{"formula": "H6LaNaRu", "sg": "F-43m", "xc": "DFT (PBEsol)", "wavenumber of the lowest-lying optical phonon at the Brillouin zone centre (negative if imaginary) [cm⁻¹]": 158.1}
{"formula": "AgAs2In3Te2", "sg": "P-4m2", "xc": "PET-OMat-S (machine-learned potential)", "wavenumber of the lowest-lying optical phonon at the Brillouin zone centre (negative if imaginary) [cm⁻¹]": 32.04}
{"formula": "C18H10Cl2N2O4", "sg": "P2_1/c", "case": "at 6 GPa", "xc": "rVV10", "wavenumber of the lowest-lying optical phonon at the Brillouin zone centre (negative if imaginary) [cm⁻¹]": 54.51}
{"formula": "Ti3Te4", "sg": "P63/m", "xc": "HSE06 hybrid DFT", "wavenumber of the lowest-lying optical phonon at the Brillouin zone centre (negative if imaginary) [cm⁻¹]": 63.49}
{"formula": "MgHf2N", "sg": "R3m", "xc": "MACE-MPA-0 (machine-learned potential)", "wavenumber of the lowest-lying optical phonon at the Brillouin zone centre (negative if imaginary) [cm⁻¹]": 83.57}
{"formula": "Co2PtPd", "sg": "Pmmm", "xc": "r2SCAN meta-GGA", "wavenumber of the lowest-lying optical phonon at the Brillouin zone centre (negative if imaginary) [cm⁻¹]": -93.99}
{"formula": "LaPtRuSi2", "sg": "P4/nmm", "xc": "SevenNet-l3i5 (machine-learned potential)", "wavenumber of the lowest-lying optical phonon at the Brillouin zone centre (negative if imaginary) [cm⁻¹]": 66.70}
{"formula": "ordered Ga0.2Al0.8Sb0.2As0.8", "sg": "Imm2", "xc": "PET-OMAD-S (machine-learned potential)", "wavenumber of the lowest-lying optical phonon at the Brillouin zone centre (negative if imaginary) [cm⁻¹]": 57.16}
{"formula": "AgCuIn6Pd8", "sg": "I4/mmm", "xc": "SevenNet-l3i5 (machine-learned potential)", "wavenumber of the lowest-lying optical phonon at the Brillouin zone centre (negative if imaginary) [cm⁻¹]": 26.26}
{"formula": "Al4IrNi2Rh", "sg": "Pmm2", "xc": "MACE-MPA-0 (machine-learned potential)", "wavenumber of the lowest-lying optical phonon at the Brillouin zone centre (negative if imaginary) [cm⁻¹]": 81.08}
{"formula": "Mg2Y3", "sg": "P4/mmm", "xc": "PET-MAD-S 1.6 (machine-learned potential)", "wavenumber of the lowest-lying optical phonon at the Brillouin zone centre (negative if imaginary) [cm⁻¹]": 52.21}
{"formula": "SnTa", "sg": "P6_3/mmc", "xc": "PET-OMAD-S (machine-learned potential)", "wavenumber of the lowest-lying optical phonon at the Brillouin zone centre (negative if imaginary) [cm⁻¹]": 48.36}
{"formula": "AlCl6Y", "sg": "C2", "xc": "PET-OMat-S+D3(BJ) (machine-learned potential)", "wavenumber of the lowest-lying optical phonon at the Brillouin zone centre (negative if imaginary) [cm⁻¹]": 57.64}
{"formula": "C8Hf2Ta3V3", "sg": "P2/m", "xc": "r2SCAN meta-GGA", "wavenumber of the lowest-lying optical phonon at the Brillouin zone centre (negative if imaginary) [cm⁻¹]": 89.16}
{"formula": "AlNiO3", "sg": "R3c", "xc": "MACE-MPA-0 (machine-learned potential)", "wavenumber of the lowest-lying optical phonon at the Brillouin zone centre (negative if imaginary) [cm⁻¹]": 175.9}
{"formula": "MoNb3Ru2", "sg": "P4/mmm", "xc": "MACE-MPA-0 (machine-learned potential)", "wavenumber of the lowest-lying optical phonon at the Brillouin zone centre (negative if imaginary) [cm⁻¹]": 82.58}
{"formula": "C12H12CrO6", "sg": "R3", "case": "at 1 GPa", "xc": "PET-OMAD-S+D3(BJ) (machine-learned potential)", "wavenumber of the lowest-lying optical phonon at the Brillouin zone centre (negative if imaginary) [cm⁻¹]": 76.85}
{"formula": "BeHg2Te4Zn", "sg": "R3m", "xc": "DFT (PBEsol)", "wavenumber of the lowest-lying optical phonon at the Brillouin zone centre (negative if imaginary) [cm⁻¹]": 18.07}
{"formula": "Sc5PdSi4", "sg": "P4/mmm", "xc": "PET-OMat-S (machine-learned potential)", "remark": "doubtful: the cell's symmetry or starting geometry may have kept it from a lower structure", "wavenumber of the lowest-lying optical phonon at the Brillouin zone centre (negative if imaginary) [cm⁻¹]": 51.85}
{"formula": "W3SiC", "sg": "Cmcm", "xc": "DFT (PBEsol)", "wavenumber of the lowest-lying optical phonon at the Brillouin zone centre (negative if imaginary) [cm⁻¹]": 30.71}
{"formula": "orthopyroxene magnesium metagermanate", "xc": "rigid-ion Morse (force field)", "wavenumber of the lowest-lying optical phonon at the Brillouin zone centre (negative if imaginary) [cm⁻¹]": 46.98}
{"formula": "CuFS", "sg": "C2/m", "xc": "rVV10", "wavenumber of the lowest-lying optical phonon at the Brillouin zone centre (negative if imaginary) [cm⁻¹]": -58.18}
{"formula": "ordered In0.25Al0.75As0.25Sb0.75", "sg": "R3m", "xc": "SevenNet-l3i5 (machine-learned potential)", "wavenumber of the lowest-lying optical phonon at the Brillouin zone centre (negative if imaginary) [cm⁻¹]": 34.68}
{"formula": "AgHf5In4", "sg": "P4/mmm", "xc": "PET-OMat-S (machine-learned potential)", "wavenumber of the lowest-lying optical phonon at the Brillouin zone centre (negative if imaginary) [cm⁻¹]": 37.28}
{"formula": "C4H10N4Se2", "sg": "P2_1/c", "xc": "rVV10", "wavenumber of the lowest-lying optical phonon at the Brillouin zone centre (negative if imaginary) [cm⁻¹]": -26.03}
{"formula": "Ba2GeO6Ti", "sg": "P4/mmm", "xc": "rigid-ion Morse (force field)", "wavenumber of the lowest-lying optical phonon at the Brillouin zone centre (negative if imaginary) [cm⁻¹]": 110.1}
{"formula": "Ti5W", "sg": "P6/mmm", "xc": "EAM (force field)", "wavenumber of the lowest-lying optical phonon at the Brillouin zone centre (negative if imaginary) [cm⁻¹]": -77.41}
{"formula": "S2Se2TiV", "sg": "P-3m1", "xc": "rVV10", "wavenumber of the lowest-lying optical phonon at the Brillouin zone centre (negative if imaginary) [cm⁻¹]": 34.37}
{"formula": "Ir2Sb2VY", "sg": "Pmn2_1", "xc": "PET-MAD-S 1.6 (machine-learned potential)", "wavenumber of the lowest-lying optical phonon at the Brillouin zone centre (negative if imaginary) [cm⁻¹]": 48.21}
{"formula": "Pd2InSn", "sg": "P4/mmm", "xc": "r2SCAN meta-GGA", "wavenumber of the lowest-lying optical phonon at the Brillouin zone centre (negative if imaginary) [cm⁻¹]": 29.88}
{"formula": "AuLiP2Sr2", "sg": "Pmm2", "xc": "PET-MAD-S 1.6 (machine-learned potential)", "wavenumber of the lowest-lying optical phonon at the Brillouin zone centre (negative if imaginary) [cm⁻¹]": 41.43}
{"formula": "CoFe6Ni4Pt", "sg": "Amm2", "xc": "PET-OMat-S (machine-learned potential)", "wavenumber of the lowest-lying optical phonon at the Brillouin zone centre (negative if imaginary) [cm⁻¹]": 88.69}